When the reaction Ru(chd)(CO)3* → Ru(cyclo[CH2CHCHCHCHCH])(CO)3* + H* on Ru/Si-terminated CsCl-type RuSi(110) (chd: 1,3-cyclohexadiene) is calculated with optB88-vdW//rev-vdW-DF2 (remark: this method puts whole depositions too far uphill; an adsorbate's ring lies on the surface, and has nearly left its metal), the ΔEr (each adsorbed species calculated separately) is 0.16 eV. We ran r2SCAN on r2SCAN+rVV10 geometries on a surface N atom (bonded to 2 H, and to O of the adsorbate; donating an H bond to N; 0.3 Å above the adsorbate-free surface's top heavy atom) beside reacted O2 (split into O (on Si) and H2NO (with NH2 from the slab, with no bond to the surface)) on NH2- and NH-covered beta-phase Si3N4(10-10) (4.5 and 4.5 per nm², respectively) (coverage 0.76 per nm²) (remark: other products may be lower) and found that its N Bader charge (ground state) is -0.34 e. When a freestanding polar orthorhombic (Pmn2_1) HfO2 (011) slab with 5 cation layers (indexed on a 3.4 × 5.1 × 3.8 Å cell, at -1.5% biaxial strain, bare, faces named by its polarization as cut) is calculated with r2SCAN+rVV10 (remark: not checked against measurements), the in-plane stress σ along the 6.71 Å cell vector (bulk reference at the same strain, + tensile, − compressive) is -5.43 GPa, the in-plane normal stress of the equally strained bulk transverse to the 6.71 Å lattice vector (positive in tension) is -7.44 GPa and the magnitude of the in-plane shearing stress parallel to the cell's 6.71 Å side in a bulk crystal under identical strain is 0.00 GPa. When the acid ionization [TaO(C2HO4)(C2O4)(H2O)2](aq) ⇌ H⁺(aq) + [Ta(C2O4)2(OH)2(H2O)]⁻(aq) (ligand, in any protonation state: oxalate) is calculated with LC-ωPBE-D3(BJ)/SMD//B3LYP-D4 with no outer waters and a literature proton hydration energy (remark: the same calculation in ωB97M-V/SMD missed its lab check; the method's mean absolute error on like measurements is 4.1 log units), the pKa (25 °C) is -7.3. When an O atom (neighbours Ga at 1.88 Å (which has 4 O), Ga at 1.93 Å (4 O), In at 2.12 Å (6 O); 2.1 Å from the defect) at an O vacancy (charge +2; the missing O was bonded to 3 In and 1 Ga; nearest metals Ga at 2.3 Å, In at 2.3 Å, In at 2.4 Å, In at 2.7 Å and Ga at 2.9 Å) in non-crystalline In-Ga oxide of metal composition In:Ga = 1:2 is calculated with DFT-r2SCAN (remark: such values missed their lab check; a learned potential made the glass), the C_Q(¹⁷O) is 4.01 MHz and the EFG asymmetry parameter η is 0.34. When an O atom (neighbours Ga at 1.92 Å (which has 4 O), In at 2.14 Å (4 O), In at 2.17 Å (6 O); 1.97 Å from the defect) at an O vacancy with one H 3.7 Å away (charge 0; as H on metal; the missing O was bonded to 1 In and 2 Ga; the metals nearest to the vacant site are In at 1.7 Å, Ga at 1.8 Å, In at 2.7 Å, Ga at 2.8 Å and Ga at 3.2 Å) in amorphous In-Ga-Zn-O (In:Ga:Zn = 1:2:1) is calculated with HSE06 on r2SCAN geometries (remark: not checked against measurements; a learned potential made the glass; it may ionize in a larger cell; this form is never the stable one in HSE06), the ¹⁷O isotropic hyperfine coupling constant is -71.0 MHz, the ¹⁷O hyperfine coupling Axx (smallest-magnitude principal value) is -54.0 MHz, the intermediate-magnitude principal value of the ¹⁷O hyperfine tensor is -55.0 MHz and the principal ¹⁷O hyperfine coupling constant of largest magnitude is -103 MHz. When diffusion of interstitial chlorine in Ti5Si3 (space group P6_3/mcm) (in the fastest direction, along [001]) is calculated with RPBE + harmonic transition-state theory on rescaled r2SCAN geometries and vibrations (remark: not checked against measurements; one saddle of the network is mostly a move of host atoms, with an assumed prefactor), the log10 diffusivity (m²/s, T = 100 °C) is -41.8, the log10 diffusivity (m²/s, T = 400 °C) is -26.1, the log10 diffusivity (m²/s, T = 800 °C) is -18.8, the effective activation energy of diffusivity, −kB d(ln D)/d(1/T), at 400 °C is 2.62 eV and the log₁₀ of the diffusivity prefactor in m²/s at 400 °C is -6.5. When an In atom (bonded to 6 O; 3.89 Å from the defect) at an O vacancy with one H 4.3 Å away (charge -1; as H on metal; the missing O was bonded to 2 In and 1 Ga; the metals nearest to the vacant site are In at 1.8 Å, In at 2.0 Å, In at 2.2 Å, In at 2.3 Å and In at 3.8 Å) in non-crystalline In-Ga oxide of metal composition In:Ga = 2:1 is calculated with DFT-r2SCAN (remark: not checked against measurements; a learned potential made the glass; it may ionize in a larger cell; metals trap two of the electrons, and in HSE06 such forms are almost never as stable as charge +1; without the cell's charged background, about 0.2 eV higher per unit of positive charge; with the core hole its sign may differ), the initial-state In 1s core-level binding energy shift relative to the In average in the defect-free film is 0.04 eV and the defect-induced initial-state shift in the In 1s binding energy of the same atom is 0.10 eV. When the reaction Rh(EtCp)(cod)* → Rh(cyclo[CH2CH2CHCHCH2CHCHCH])(EtCp)* + H* on Rh(211) precovered with 1.1 (EtCp) per nm² (1.78 nm² cell, cod: 1,5-cyclooctadiene) is calculated with RPBE//rev-vdW-DF2, the apparent activation barrier, referenced to the gas-phase reactant is 2.26 eV and the ΔΔE_TS (covered − clean, each vs. gas phase) is 1.44 eV. We ran LAK on r2SCAN geometries on an O atom (bonded to 2 In and 2 Zn; to 4 Zn without the defect; 1.55 Å from the defect) at an O vacancy with one H 4.2 Å away (charge +1; as H on metal; the missing O was bonded to 3 In and 1 Zn; the metals nearest to the vacant site are In at 2.0 Å, In at 2.3 Å, In at 2.5 Å, Zn at 2.6 Å and Zn at 2.6 Å) in non-crystalline In-Zn oxide of metal composition In:Zn = 1:1 (remark: such values missed their lab check; a learned potential made the glass) and found that its C_Q(¹⁷O) is -1.80 MHz. We ran r2SCAN-D4//ωB97X-D3(BJ) on the gas-phase dissociation Y(NMe2)2(OH) → Y(NMe2)(OH) + NMe2 (remark: not checked against measurements) and found that its ΔE_diss(0 K) is 3.25 eV. When interstitially incorporated Rh in amorphous Ta2O5 (charge -1, Fermi level at mid-gap, mean over cells' lowest sites) is calculated with DD-PBE0 on r2SCAN geometries (remark: not checked against measurements; a learned potential made the glass), the E_sol (ref. free Rh atom) is -1.20 eV. When cleavage through a sheet of Mn on Ti sites in the (100) plane of TiN (space group Fm-3m) (2.79 Mn per nm² or 1 per 4 primitive cells of the plane, neutral cell, cut between atomic planes 2.12 Å apart, with Ti and N outermost on both sides) is calculated with PBEsol on rescaled r2SCAN geometries (remark: not checked against measurements), the change in unrelaxed cleavage energy per Mn atom with respect to the pristine crystal is -0.60 eV, the maximum traction under rigid separation (estimated at the r2SCAN peak-traction opening) is 30.7 GPa and the peak traction change Δσ_max/σ_max,0 relative to the pure crystal (estimated at the r²SCAN peak opening) is -8.4 %. When the point defect Co_Ti in anatase TiO2 (space group I4_1/amd) (charge +1, spin 1, about Cs symmetry, nucleus: O with 1 Co at 1.90 Å and 2 Ti at 1.92 to 1.98 Å, 1.9 Å from the atom with the most spin, mean of 2 alike) is calculated with DFT-HSE06 (remark: a lower, rearranged state exists), the Fermi contact hyperfine coupling a_iso of ¹⁷O is -2.06 MHz, the axial component of the ¹⁷O hyperfine tensor, (A∥ − A_iso)/2 is 2.40 MHz, the quadrupolar coupling constant χ of oxygen-17 is -5.42 MHz, the EFG asymmetry parameter η is 0.22, the spin-up minus spin-down electron count in the atom's Voronoi cell is -0.018 electrons and the atomic p spin population ρp (PAW sphere) is -0.015 electrons. When an N vacancy near the interface of Si3N4 on Si(111) (0.8 Å into the amorphous Si3N4 from interface 1, at a site bonded to 3 Si) is calculated with DFT-HSE06 (remark: one site in one model; a metastable level; this method missed its lab check), the vertical charge transition level above the Si VBM (charge 0 → -1) is 1.13 eV, the E_relax after vertical transition (0 → -1) is 0.15 eV, the vertical charge transition level above the Si VBM (charge -1 → 0) is 0.83 eV, the E_relax after vertical transition (-1 → 0) is 0.15 eV and the ΔQ between the relaxed geometries of charge states 0 and -1 is 1.0 amu^½ Å. We ran DFT-r2SCAN on B on Mg's site next to N on O's site in MgO (space group Fm-3m) (charge 0, Cs symmetry, atom: the defect's B, with 1 N, 2 O and 3 Mg as neighbours) and found that its on-site IFC along the stiffest principal axis (rest of the lattice fixed) is 42.6 eV/Å², its middle eigenvalue of the on-site force-constant matrix with all other atoms held fixed is 27.7 eV/Å² and its smallest eigenvalue of the on-site force-constant matrix with all other atoms held fixed is 18.3 eV/Å². We ran r2SCAN ΔSCF on r2SCAN+rVV10 geometries on a C atom (in C4H10AlO; bonded to 3 H and Al) of the adsorbed product of the step O-H* + AlMe2(OiPr) → O-AlMe(OiPr)* + CH4 on amorphous Ta2O5 with 4.7 OH per nm² (coverage 0.79 per nm²) (remark: its lab check passed, but had no case like this; one small patch, and a learned potential made the glass; the surface is metastable, as it has a lower form; the product may have lower forms) and found that its C 1s core ionization energy (relative to the vacuum level of the surface with no adsorbate, calibrated using one experimental peak) is 287.93 eV. We ran PBEsol (partly with r2SCAN force constants) + T-matrix and Boltzmann transport on the point defect Mn_Ga in monoclinic Ga2O3 (octahedral Ga site, charge +1, 3 unpaired electrons, no free-carrier scattering, averaged over directions) (remark: the same calculation in r2SCAN missed its lab check on dopants that give free carriers; the defect's scattering is probably a little low; leaves out scattering by the defect's spin or reorientation) and found that its defect density required to reduce the lattice thermal conductivity by 10% at 300 K is 2.3e+20 per cm³. We ran HISS on an O vacancy near the interface of amorphous La2O3 on amorphous HfO2 (0.5 Å into the amorphous La2O3 from interface 1, at a site bonded to 1 Hf + 3 La) (remark: one site in one model; shallow levels aren't counted; a lower structure may be missing) and found that its stable charge state at the VBM of amorphous La2O3 is 2 e and its stable defect charge for the Fermi level at the bottom of the conduction band of amorphous La2O3 is -2 e. We ran DFT-r2SCAN on an H atom (neighbours Zn at 1.87 Å (which has 3 O), In at 1.97 Å (5 O), In at 2.18 Å (4 O); nearest O at 2.71 and 2.73 Å) at an O vacancy holding one H (charge +1; as H on metal; the missing O was bonded to 2 In and 1 Zn; nearest metals In at 2.0 Å, Zn at 2.1 Å, In at 2.1 Å, Zn at 2.9 Å and Ga at 3.6 Å) in amorphous In-Ga-Zn-O (In:Ga:Zn = 2:1:2) (remark: such values missed their lab check, which had only other elements; a learned potential made the glass; the sign means little, as η is near 1) and found that its ²H QCC (C_Q) is 0.033 MHz and its EFG asymmetry parameter η is 0.98. When an N atom (bonded to 3 Si at 1.66 to 1.85 Å; 1.7 Å from the defect's centre; 3.6 Å into the amorphous Si3N4 from the interface at the N face (000-1) of GaN) at a Si dangling bond (backed by three N) (charge +1; 4.9 Å into the amorphous Si3N4 from the interface at the N face (000-1) of GaN) in a stack of Si3N4/GaN (polar faces) is calculated with PBEsol ΔSCF on HSE06 geometries (remark: atoms' shifts narrowly missed their lab check; one small model of the interface; includes this model's interface dipole), the ΔBE(N 1s) vs. the interior average of defect-free GaN is 1.02 eV, the initial-state component of the N 1s binding-energy shift, referenced to the average peak position inside the pristine GaN is 0.32 eV and the final-state contribution to the N 1s binding-energy shift relative to the mean line inside defect-free GaN is 0.70 eV. When the F_C–Sc_Si complex in 4H-SiC (4H polytype, charge 0, on the C site with 4 Si at 1.89 Å and the Si site with 4 C at 1.89 to 1.90 Å, atom: Si with 1 F at 1.64 Å and 3 C at 1.83 to 1.84 Å, 1.6 Å from the defect) is calculated with DFT-r2SCAN, the net Bader charge on Si in the ground state is 2.86 e and the shift in the QTAIM atomic charge of Si from its value in the defect-free crystal is 0.12 e. When gaseous Te(NHMe)(NEtMe) (name: (ethylmethylamido)(methylamido)tellurium) is calculated with r2SCAN-D4//ωB97X-D3(BJ) (remark: not checked against measurements; the ion is at best metastable), the ionization energy (adiabatic) is 6.78 eV. When the gas-phase silylation Sc(Me-amd)3 + SiH4 → Sc(Me-amd)2(SiH3) + HMe-amd (HMe-amd: N,N'-dimethylacetamidine, Me-amd: N,N'-dimethylacetamidinate) is calculated with transition-state theory with Eckart tunneling on ωB97M-V//ωB97X-D3(BJ) (remark: not checked against measurements), the log10 P_rxn (per collision, T = 100 °C, high-pressure limit) is -20.4, the log10 P_rxn (per collision, T = 200 °C, high-pressure limit) is -15.9, the log10 P_rxn (per collision, T = 300 °C, high-pressure limit) is -13.7 and the log10 P_rxn (per collision, T = 400 °C, high-pressure limit) is -12.2.